Simulation summary

Q: What does PBE0-D3(BJ)//ωB97X-D3(BJ) give for gaseous GeHEt (name: ethylhydridogermanium) (remark: not checked against measurements)?
A: The vertical IE is 8.47 eV, the adiabatic ionization energy is 8.06 eV, the VEA is 0.80 eV, the adiabatic electron affinity is 0.88 eV and the anion vertical detachment energy is 0.92 eV.

Task: estimate the RPBE on rescaled r2SCAN geometries result for cobalt disilicide (CoSi₂) (Fm3̄m) (remark: not checked against measurements).
Answer: area-normalized bulk ballistic conductance G_bal/A along [110] at 300 K 0.783 ×10¹⁵ S/m²

Task: estimate the HSE06-D3(BJ)//r2SCAN+rVV10 result for the reaction SiH3CH3(g) → SiH2CH3* + H* (dissociative adsorption) at the two atoms of one dimer (bare Si and bare Si) on Si₀.₂₅Ge₀.₇₅ (001) surface, 2×1 reconstruction, no adsorbates (2.51 nm² surface cell) (remark: not checked against measurements; one random arrangement of the alloy).
Answer: adsorption energy before reaction (negative if bound) -0.65 eV and energy change on going from the separated reactants to the product -2.34 eV

Q: What does r2SCAN ΔSCF on r2SCAN+rVV10 geometries give for a surface N atom (bonded to 4 Ta, and to Si of the adsorbate; 0.4 Å above the adsorbate-free surface's top heavy atom) beside reacted SiMe3(NMe2) (split into C3H9Si (on N) and C2H6N (on Ta)) on bare cubic TaN(100), distorted (coverage 0.65 per nm²) (remark: its lab check passed, but had no case like this; the thin slab distorts; the surface is metastable, as it has a lower form; the slab is probably too thin, so it may be 0.4 eV off; other products may be lower)?
A: The BE(N 1s) relative to the Fermi edge with single-line experimental calibration is 398.06 eV, the EB(N 1s) − EB(substrate N 1s) is -0.37 eV, the N 1s XPS shift due to initial-state effects, measured from the substrate's own peak is -0.69 eV and the final-state relaxation term in BE(N 1s) − BE(substrate N 1s) is 0.32 eV.

Task: estimate the RPBE + Boltzmann transport result for AlB2-type vanadium diboride (remark: the same calculation in r2SCAN missed its lab check).
Answer: ρph along the a axis at 373 K 13.4 μΩ·cm, electrical resistivity due to phonon scattering at 373 K, current along c 9.93 μΩ·cm and ρph,avg at 373 K (average over directions) 12.0 μΩ·cm

Q: What does r2SCAN+rVV10 give for the reaction SiMe3(NMe2) → SiMe3* + NMe2* (SiMe3(NMe2) = (dimethylamino)trimethylsilane) on bare Cu(111) slab (0.88 nm² supercell)?
A: The Si–N separation at the saddle point for the bond that breaks is 2.42 Å and the TS imaginary frequency (lower bound) is 158 1/cm.

Q: What does ωB97X-D3(BJ) give for gaseous CoHCp?
A: The magnitude of the dipole moment is 1.93 D.

Task: estimate the GGA-PBEsol result for a B interstitial in diamond-cubic germanium (in the q = +1 charge state) (remark: from a small supercell, whose images affect the defect strongly; the host's gap nearly or wholly closes in this functional; the force constants are rough).
Answer: B–Ge stretching force constant for the nearest Ge atom 5.7 eV/Å², radial B–Ge force constant kr (2nd closest neighbouring Ge atom) 3.6 eV/Å² and B–Ge stretching force constant for the 3rd to 5th nearest Ge atoms 2.6 eV/Å²

Q: What does optB88-vdW//r2SCAN+rVV10 give for the reaction [C8H17S]* + Mo(CO)6 → [C8H17S]Mo(CO)5* + CO at a full inhibitor layer of 1-octanethiol (bound by OctSH + OH* → C8H17S* + H2O; 4.5 per nm²), less one molecule per cell, on amorphous Al₂O₃ with 7.2 OH per 100 Å² of surface (1.11 nm² supercell) (remark: not checked against measurements; one patch of a glass that a learned potential made; the slab has a lower form)?
A: The reaction energy from the separated reactants to the adsorbed products is 0.64 eV and the reaction energy to the fully separated products, referenced to the separated reactants is 0.84 eV.

Task: estimate the HSE06 ΔSCF result for an O atom (bonded to 3 Si at 1.75 to 1.82 Å; 4.6 Å from the defect's centre; 4.4 Å into the amorphous SiO2 from the interface at the Ga face (0001) of GaN) at an O vacancy (charge +2; 3.6 Å into the amorphous SiO2 from the interface at the Ga face (0001) of GaN) in a stack of polar-oriented GaN with SiO₂ overlayers (remark: atoms' shifts narrowly missed their lab check; one small model of the interface; atoms move off their sites).
Answer: O 1s chemical shift relative to the same atom in the absence of the defect 3.00 eV

Task: estimate the HSE06+rVV10 on r2SCAN+rVV10 geometries result for single Na atom on suspended monolayer h-BN with a six-atom nanopore (one ring missing), 6 rim atoms each saturated by one H (initial adsorption site, periodic layer of 72 atoms per supercell).
Answer: ε_HOMO relative to E_vac on the atom's side -3.23 eV and E_LUMO vs. vacuum level on the side with the atom -1.98 eV

Q: What does r2SCAN-D4/SMD//B3LYP-D4 give for the aqueous reaction H3PO4 + H10O7Si5 (SMILES O[Si]1(O)O[SiH2]O[SiH2]O[SiH2]O[SiH2]O1) → Si(OH)2(OP(O)(OH)2)(OSiH2OSiH2OSiH2OSiH2OH) (in pure water, 1 M undissociated molecules, continuum solvation only) (remark: checked against only a few measurements)?
A: The ΔG at 25 °C is 14.8 kJ mol⁻¹.

Task: estimate the r2SCAN on r2SCAN+rVV10 geometries result for H in place of O at the 180° domain wall on (21-30) in wurtzite ZnO (an IDB* with a kink every 2½ cells, whose step moves those kinks, charge +1, one defect per 89 Å² of wall) (remark: not checked against measurements; uncorrected for its images' field, which can attract the wall).
Answer: Eb to the domain wall (positive if attractive) 0.262 eV and defect energy offset between the two domains, magnitude 0.003 eV

Task: estimate the transition-state theory on rev-vdW-DF2//r2SCAN+rVV10 result for the reaction O-H* + Ru(EtCp)2 → O-Ru(EtCp)* + EtCpH (Ru(EtCp)2 = bis(ethylcyclopentadienyl)ruthenium) at a full inhibitor layer of 3-hexyne (bound by hexyne + H* → C6H11*; 2.5 per nm²), less one molecule per cell, on amorphous HfO₂ with 6.7 OH per 100 Å² of surface (1.19 nm² supercell, gas pressure 10 Pa) (remark: not checked against measurements; crowded by its periodic images; from a constrained structure, not a true saddle; one patch of a glass that a learned potential made; with estimated vibrations).
Answer: lg(r_net / s⁻¹) per site, competing pathways excluded, T = 150 °C -20.8, lg(r_net / s⁻¹) per site, competing pathways excluded, T = 250 °C -17.2 and lg(r_net / s⁻¹) per site, competing pathways excluded, T = 350 °C -14.6

Q: What does r2SCAN+rVV10 give for a freestanding AlN thin film with (112̄0) orientation and 10 cation layers derived from the wurtzite structure (P63mc) (ε∥ = -2% (biaxial), no surface passivation) (remark: this method missed its lab check)?
A: The cation layer 1–2 spacing change vs. bulk (layer 1 at surface, avg. of both sides) is -13.1 %, the cation layer 2–3 spacing change vs. bulk (layer 1 at surface, avg. of both sides) is 3.4 %, the cation layer 3–4 spacing change vs. bulk (layer 1 at surface, avg. of both sides) is -0.9 %, the cation layer 4–5 spacing change vs. bulk (layer 1 at surface, avg. of both sides) is 0.4 % and the cation layer 5–6 spacing change vs. bulk (layer 1 at surface, avg. of both sides) is -0.2 %.

Q: What does ωB97X-D3(BJ) give for gaseous GeCl3(O2CH) (name: trichloro(formato)germane)?
A: The germanium–chlorine distance (centre to ligand) is 2.106 Å, the distance from the Ge centre to the nearest ligand O atom is 1.795 Å, the largest Ge–O separation between centre and ligand is 2.860 Å, the minimum Cl-Ge-Cl angle is 109 deg, the largest ∠Cl–Ge–Cl is 112 deg and the narrowest Cl–Ge–O angle is 84 deg.